{"compound": "HfSn2GeO8", "space_group": "Cmm2", "method": "vdW-DF-cx", "mean electron mass [electron masses]": 0.28}
{"compound": "YScInN3", "space_group": "I4mm", "system": "ε_biax = -0.8% in the (001) plane", "method": "PET-OMat-S (machine-learned potential)", "energy relative to the unstrained cell [meV/atom]": 1.270, "mean in-plane stress, positive in tension [GPa]": -1.959}